Computed values

Compound  Symmetry  System  Method  Result
Sr2Au3Bi  Fmmm  -  DFT-r2SCAN  shear modulus 16 GPa; Young's modulus 42 GPa
TiCoP  Pnma  -  DFT-r2SCAN  volume 12.0 Å³/atom
MgHgSeS  R3m  interstitial Cd  the study of a defect (r2SCAN+rVV10, against HSE06's band edges)  defect's formation energy in mid-gap, under the growth that favours it 1.34 eV; interstitial's formation energy in mid-gap, from its element 0.39 eV
tribarium silicate  I4/mcm  -  r2SCAN+rVV10, for its lowest face  surface energy 0.95 J/m²; ionisation energy of the face 3.48 eV